Computed values

With HSE06, we obtain for interstitial Ti in wurtzite GaN (P63mc) (charge +2, spin 1, about C3v symmetry, nucleus: Ga with 4 N at 1.90 to 2.03 Å and 1 Ti at 2.65 Å, 2.65 Å from the atom with the most spin, mean of 3 alike) (remark: the isotropic part lacks core polarization) a principal ⁶⁹Ga hyperfine value (smallest in size) of -18.8 MHz, a principal ⁶⁹Ga hyperfine value (middle in size) of -19.8 MHz and a principal ⁶⁹Ga hyperfine value (largest in size) of -22.1 MHz.